Task: estimate the PBEsol result for Cu3TaS2Te2 (Cmm2) (remark: without LO-TO splitting).
Answer: highest optical phonon frequency at Γ 403 cm^-1

Task: estimate the LDA result for Ga2Se2Te (R-3m) (+0.5% equibiaxial strain in (0001)) (remark: without LO-TO splitting).
Answer: highest optical phonon frequency at Γ 228 cm^-1

Q: What does r2SCAN give for monoclinic manganese(II) metavanadate (remark: without LO-TO splitting)?
A: The highest optical phonon frequency at Γ is 842 cm^-1.

Q: What does r2SCAN give for L12 Pt3Sn (Pm-3m) (+0.5% equibiaxial strain in (111)) (remark: without LO-TO splitting)?
A: The highest optical phonon frequency at Γ is 169 cm^-1.